GaAs, Ga–vacancy complex (Ga_As–V_As), minimum-energy configuration at every charge state / DFT-HSE06 / donor level (+/0) above E_v 0.53 eV / pressure coefficient of ε(+1/0) − E_V -191 meV/GPa / rate of change with pressure of E_C − E_T for the (+1/0) level 308 meV/GPa
reaction Ir(CH2CHCHCH2)(Cp)* → Ir(CH2CHCHCH2)* + (Cp)* on Ir(111) precovered with 1.9 (Cp) per nm², slab cell with a surface area of 1.61 nm² / r2SCAN+rVV10//rev-vdW-DF2 (remark: the same calculation in rev-vdW-DF2 missed its lab check on clean surfaces' barriers; the layer has a lower arrangement that the search missed; DFT didn't follow the whole path) / energy barrier for the surface reaction from the adsorbed initial state 1.09 eV
monoclinic ZrO2, Al–N complex (Al_Zr–N_O), charge +3, spin 1/2, on the O site with 3 Zr at a mean 2.09 Å, about C1 symmetry, nucleus: Zr with 7 O at 2.07 to 2.31 Å, 3.23 Å from the atom with the most spin / DFT-HSE06 (remark: the isotropic part is numerically unsure by about 3 MHz; the isotropic part lacks core polarization) / ⁹¹Zr Fermi contact term A_iso -19.6 MHz
amorphous GaZnO_x (Ga/Zn = 1/2), O atom (neighbours Ga at 1.89 Å (which has 4 O), Zn at 1.91 Å (3 O), Zn at 2.08 Å (4 O), Zn at 2.11 Å (4 O); 2.95 Å from the defect) at an O vacancy holding one H (charge +1; as H on metal; the missing O was bonded to 1 Ga and 2 Zn; nearest metals Ga at 1.8 Å, Zn at 1.9 Å, Zn at 2.6 Å, Zn at 3.4 Å and Ga at 3.4 Å) / DFT-r2SCAN (remark: such values missed their lab check; a learned potential made the glass) / C_Q(¹⁷O) 2.15 MHz / electric field gradient asymmetry parameter 0.81
HfO2/SiO2 gate stack on Si(001), O atom (bonded to 3 Hf at 2.09 to 2.17 Å; 4.8 Å from the defect's centre; 3.3 Å into the amorphous HfO2 from the SiO2/HfO2 interface nearest the channel's upper face) at an O vacancy (charge 0; 2.7 Å into the amorphous HfO2 from the SiO2/HfO2 interface nearest the channel's upper face) in a stack / DFT-HSE06 (remark: one small model of the interface) / ground-state O partial charge from intrinsic atomic orbitals -0.78 e
Si(110), with one H on each top Si atom, reaction Si-H* + AlMe3 → Si-AlMe2* + CH4 (ligand exchange on a hydrogen-ended surface), 1.25 nm² cell / transition-state theory on HSE06-D3(BJ)//r2SCAN+rVV10 with a ωB97M-V cluster correction (remark: not checked against measurements) / log10(k/s⁻¹) from the adsorbed state at 300 °C 0.3 / log10(k/s⁻¹) from the adsorbed state at 400 °C 2.2
bare Si0.5Ge0.5(100) in the p(2×2) buckled-dimer reconstruction, surface Si atom (bonded to 3 Ge, and to O of the adsorbate; 4.4 Å below the adsorbate-free surface's top heavy atom) beside reacted O3 (split into 3 × O (on Si)), surface coverage 0.82 nm⁻² / HSE06 ΔSCF on r2SCAN+rVV10 geometries (remark: one random arrangement of the alloy; other products may be lower) / Si 2p3/2 core-level binding energy (CLBE, from the surface's pre-adsorption vacuum level, aligned to one measured peak) 105.08 eV / binding energy offset of the silicon 2p3/2 photoemission peak from the substrate's own peak 0.85 eV
amorphous Ga-Zn oxide (Ga:Zn = 2:1), O atom (bonded to 3 Ga; 3.51 Å from the defect) at interstitial H (charge +1; as a hydroxyl; nearest metals Ga at 2.3 Å, Ga at 2.4 Å, Ga at 2.6 Å, Zn at 2.6 Å and Zn at 3.0 Å) / DFT-r2SCAN (remark: not checked against measurements; a learned potential made the glass; without the cell's charged background, about 0.2 eV higher per unit of positive charge; with the core hole its sign may differ) / O 1s binding energy shift without final-state effects, relative to the O average in the defect-free film 0.29 eV / O 1s BE shift (initial state only, same atom, defective minus pristine) 0.05 eV
amorphous Ga2O3, Ga atom (bonded to 5 O and 1 H; to 5 O without the defect; 2.15 Å from the defect) at interstitial H (charge -1; as H on metal; nearest metals Ga at 1.5 Å, Ga at 2.2 Å, Ga at 2.7 Å, Ga at 2.8 Å and Ga at 2.9 Å) / DFT-r2SCAN (remark: not checked against measurements; a learned potential made the glass; usually not the lowest form at this charge; without the cell's charged background, about 0.2 eV higher per unit of positive charge; with the core hole its sign may differ) / Ga 1s binding energy shift without final-state effects, relative to the Ga average in the defect-free film 0.04 eV / Ga 1s BE shift (initial state only, same atom, defective minus pristine) -0.02 eV
cleavage of SiH* to H* + Si* on Ru(0001) with a preadsorbed F adlayer of areal density 11.8 nm⁻², slab cell with a surface area of 1.02 nm² / rev-vdW-DF2 (remark: this method missed its lab check on clean surfaces' barriers; only an estimate, as no saddle converged) / reverse reaction barrier with respect to separately adsorbed products 0.60 eV
the aqueous cleavage of the Si-N bond of Si(OH)2F-NHSiH3 (a cluster model of silicon nitride) by HF2⁻ with NH4⁺, 3 further explicit waters, etchant at 1 mol/L, its parts already together, associative path / LC-ωPBE-D3(BJ)/SMD//B3LYP-D4 (remark: this method missed its lab check; ωB97M-V's Si-N barriers are far below those from measured etch rates) / Gibbs energy of activation at 25 °C taken as the largest increase from the reactants or any preceding minimum 45.8 kJ mol⁻¹ / log10(k_Eyring/s⁻¹) per bond at 25 °C with 1 mol/L pre-associated etchant 4.8
interstitial O near the interface of amorphous Al2O3 on monolayer MoS2, 2.1 Å into the amorphous Al2O3 from interface 1, bonded to 1 Al + 1 O at charge +2, bonded to 2 Al + 1 H at charge -2 / HSE06+D3(BJ) (remark: one site in one model; the defect moves or rebonds away from this site; this method missed its lab check) / Fermi level at the 0/-2 charge-state crossover, relative to the monolayer MoS2 VBM 1.15 eV / thermodynamic (0/-2) charge-state transition level below the CB minimum of single-layer MoS2 0.97 eV / ε(0/-2) − E_VBM, a-Al2O3 1.79 eV / separation between the amorphous Al2O3 conduction-band edge and the 0/-2 trap level, E_C − E_t 3.65 eV
Mo3Si (Pm-3n), Fe replacing Si, chemical potentials bounded by the elemental phases or spontaneous vacancy formation, competing compounds not considered / RPBE on r2SCAN geometries (remark: not checked against measurements) / defect formation energy of dissolved Fe, Mo-rich chemical potentials, bulk Fe reference 0.26 eV / defect formation energy of dissolved Fe, Si-rich chemical potentials, bulk Fe reference 1.49 eV
amorphous In-Ga-Zn oxide (In:Ga:Zn = 2:1:3), O atom (bonded to 1 In and 3 Zn; 2.78 Å from the defect) at interstitial H (charge -1; as a hydroxyl; nearest metals Zn at 2.3 Å, Zn at 2.4 Å, Ga at 2.7 Å, Zn at 2.9 Å and Ga at 3.0 Å) / DFT-r2SCAN (remark: not checked against measurements; a learned potential made the glass; it may ionize in a larger cell; metals trap two of the electrons, and in HSE06 such forms are almost never as stable as charge +1; without the cell's charged background, about 0.2 eV higher per unit of positive charge; with the core hole its sign may differ) / O 1s binding energy shift without final-state effects, relative to the O average in the defect-free film -0.20 eV / O 1s BE shift (initial state only, same atom, defective minus pristine) -0.25 eV
reactant complex of the gas-phase oxidative addition WCp2 + SiH2Cl2 → W(SiH2Cl)Cp2Cl, 2S+1 = 3 / ωB97M-V//ωB97X-D3(BJ) (remark: not checked against measurements; strong spin-orbit coupling is left out) / H(298 K) − ΣH(free reactants, 298 K) -39.0 kJ mol⁻¹
bilayer of GaSe-type GaInTe2 (Te-Ga-In-Te from the bottom) sliding from AbbA BccB to AbbA CaaC stacking, stacking sequence read from the bottom up, capital letters denote anions / rev-vdW-DF2 (remark: not checked against measurements; sensitive to the choice of valence shells) / interlayer binding energy (in AbbA BccB stacking) 15.89 meV/Å² / sliding barrier (out of AbbA BccB stacking) 25.16 meV per unit cell / sliding barrier per area (out of AbbA BccB stacking) 1.643 meV/Å² / sliding barrier (out of AbbA CaaC stacking) 19.56 meV per unit cell / peak interlayer shear stress (out of AbbA BccB stacking) 334 MPa
CH3CH(CH2)NH2(a) → CH2CH(CH2)NH2(a) + H(a) on the Al-terminated (100) face of NiAl / RPBE//rev-vdW-DF2 (remark: not checked against measurements) / reaction energy E_rxn, non-interacting separate adsorbates -0.12 eV
baddeleyite-type HfO2, Sn–Ti complex (Sn_Hf–Ti_Hf), charge -1, spin 1/2, about C1 symmetry, nucleus: O with 1 Hf at 2.01 Å, 1 Ti at 2.04 Å and 1 Sn at 2.08 Å, 2.04 Å from the atom with the most spin / DFT-HSE06 / integrated p spin density inside the atomic PAW sphere -0.003 electrons
reaction Rh(MeCp)(chd)* + H* → Rh(chd)* + MeCpH* on Rh(211), MeCpH: 1-methylcyclopentadiene, chd: 1,3-cyclohexadiene / rev-vdW-DF2 (remark: this method puts whole depositions too far uphill; an adsorbate's ring lies on the surface, and has nearly left its metal) / reaction energy E_rxn, non-interacting separate adsorbates -1.71 eV
Ru2Al3 (I4/mmm), substrate-free layer, 1.86 nm thick, parallel to the (101) plane, 31 atomic layers, symmetric Al termination, as-cut d_12 = 0.58 Å to the subsurface Al layer, T = 300 K, I ∥ [1-1-1] / PBEsol on rescaled r2SCAN geometries (remark: not checked against measurements) / ballistic electrical conductance per unit transverse length 6.50 G₀/nm / ballistic conductance per unit cross-sectional area 0.271 ×10¹⁵ S/m² / Sharvin conductance per unit area relative to the bulk value 0.816 / conductivity ratio σ/σ_bulk assuming equal, constant relaxation times 0.541
GaN, As–B complex (As_N–B_Ga), M_tot = 1 μ_B at q = +1, M_tot = 0 μ_B at q = 0 / DFT-r2SCAN (remark: such barriers missed their lab check, and real ones can be far lower) / classical barrier to electron trapping by the defect in charge state +1, from configuration-coordinate curves 0.86 eV
polar orthorhombic (Pca21) ZrO2 with La on 6.25% of the cation sites and Ta on 6.25% of the cation sites, (001) film, +2% biaxial strain, Zr28La2Ta2O64 SQS cell, homogeneous polarization switching via Pbcm with O crossing the cation planes / DFT (LDA) (remark: not checked against measurements) / ferroelectric switching barrier 126.9 meV per formula unit / energy of the switched state relative to the initial state, with the dopant sites unchanged -1.1 meV per formula unit / P_s along c (ΔP/2) 69.1 μC cm⁻²
interstitial H in amorphous In-Zn-O with an In/Zn atomic ratio of 2/1, model 3 (168 atoms/cell), Fermi level at E_C, reservoir ½H2 / HISS (remark: a learned potential made the glass; the activation energy is too high, to judge by measurements) / E_f + E_m (lowest formation energy, long-range migration barrier), q = +1 0.10 eV
alpha-phase Al2O3 with a clean exposed (1-102) plane, ordered monolayer of the sulfonic acid C4H10O3S (R-SO3H → RSO3* + H*, R = butyl, H* on a surface anion), coverage 2.74 molecules nm⁻², 2 per surface cell / optB88-vdW on rev-vdW-DF2 geometries (remark: this kind of calculation missed its lab check; such changes were mostly too negative) / work function change upon coating (vacuum level shift, no band bending) -0.34 eV
amorphous GaZnO_x (Ga/Zn = 1/5), O atom (of a hydroxyl; neighbours Zn at 1.92 Å (which has 4 O), Zn at 1.95 Å (4 O); H at 0.991 Å; 0.99 Å from the defect) at interstitial H (charge +1; as a hydroxyl; nearest metals Zn at 2.5 Å, Zn at 2.5 Å, Zn at 2.6 Å, Zn at 2.8 Å and Zn at 2.9 Å) / r2SCAN ΔSCF (remark: a learned potential made the glass; includes a lasting rearrangement of the glass; without the cell's charged background, about 0.2 eV higher per unit of positive charge) / ΔE_B(O 1s) with respect to the pristine-film O average 1.06 eV
the gas-phase dissociative ionization e⁻ + NbPhCl4 → NbCl4⁺ + Ph + 2 e⁻ / ωB97M-V//ωB97X-D3(BJ) (remark: not checked against measurements) / reaction threshold energy from thermochemistry at 0 K 9.92 eV
In-Ga-Zn oxide (amorphous, 2:3:1 metal atomic ratio), O atom (neighbours Ga at 1.84 Å (which has 4 O), Ga at 1.91 Å (5 O), In at 2.22 Å (5 O); 2.49 Å from the defect) at an O vacancy (charge 0; the missing O was bonded to 1 In and 2 Ga; nearest metals Ga at 1.5 Å, In at 1.9 Å, Ga at 2.4 Å, Ga at 3.3 Å and Ga at 3.7 Å), broadening width 1 eV, energies corrected to reproduce the experimental peak in ZnO / LAK with a full core hole on r2SCAN geometries (remark: such values missed their lab check; a learned potential made the glass) / onset energy of the oxygen K-edge NEXAFS spectrum at the 0.25 Mb level 531.94 eV / spectral centroid E_c of the oxygen K-edge absorption in the range 528 to 548 eV 538.48 eV / O K-edge XAS peak position (1st of 3 peaks) 533.5 eV / O K-edge photoabsorption peak location (no. 2 of 3) 535.9 eV / energy position of peak 3 of 3 in the O K-edge absorption spectrum 539.3 eV
amorphous InGaO_x (In/Ga = 1/2), Ga atom (neighbours O at 1.82, 1.84, 1.85 and 1.86 Å; nearest metal Ga at 2.97 Å; 6.5 Å from the defect) at an O vacancy holding one H (charge 0; as H on metal; the missing O was bonded to 2 In and 2 Ga; nearest metals Ga at 1.7 Å, Ga at 2.3 Å, In at 2.4 Å, In at 2.6 Å and Ga at 3.6 Å) / LAK on r2SCAN geometries (remark: not checked against measurements; a learned potential made the glass; it may ionize in a larger cell; the isotropic part lacks core polarization; this form is never the stable one in HSE06) / ⁶⁹Ga Fermi-contact hyperfine constant 165 MHz / gallium-69 principal hyperfine value of least magnitude 159 MHz / principal ⁶⁹Ga hyperfine coupling constant of intermediate magnitude 160 MHz / principal ⁶⁹Ga hyperfine coupling constant of largest magnitude 176 MHz
clean In0.5Ga0.5As(110) surface, etch step *AsH2 + *AsH → *As + AsH3(g) (AsH3 forming from AsH2 and a neighbouring AsH; once the site has reacted with 3 HCl), A_cell = 1.46 nm² / r2SCAN+rVV10 (remark: its k-points omit Γ, so the gap may be too wide; other bonds change too; the alloy is an ordered stand-in; the product's form varies between like surfaces) / calculated gap between the highest occupied and lowest unoccupied levels of the thin slab, surface states included, after the step and loss of any gaseous product 1.68 eV
bare GaP(110), etch step *GaF + HF(g) → *GaF-F + H (on 1 P) (HF splitting its H-F bond; once the site has reacted with 1 HF), 1.25 nm² cell / r2SCAN+rVV10 (remark: not checked against measurements) / pre-reaction adsorption energy, negative for a bound state -1.07 eV
amorphous InZnO_x (In/Zn = 1/3), O atom (bonded to 1 In and 3 Zn; to 1 In and 2 Zn without the defect; 2.77 Å from the defect) at an O vacancy holding one H (charge -1; as H on metal; the missing O was bonded to 1 In and 3 Zn; nearest metals Zn at 1.9 Å, Zn at 2.1 Å, Zn at 2.1 Å, In at 2.2 Å and Zn at 3.1 Å) / HSE06 on r2SCAN geometries (remark: such values missed their lab check; a learned potential made the glass; it may ionize in a larger cell; metals trap two of the electrons, and in HSE06 such forms are almost never as stable as charge +1) / C_Q(¹⁷O) 2.78 MHz
Ta at the coincidence interface of Rh(111) with Ta-terminated WC-type TaN(0001), Γ = 1/1.00 atoms/nm², 16:13 interface supercell, twisted by 13.9°, TaN lattice strained 1.5% and 1.5% / DFT-r2SCAN (remark: not checked against measurements; an idealized interface, with no sites tried inside the TaN; the host has moments that may be an artifact; the conductor would break within itself first) / E_seg^FS, solute from a bulk substitutional site in Rh to the TaN fracture surface (negative = binding) 3.29 eV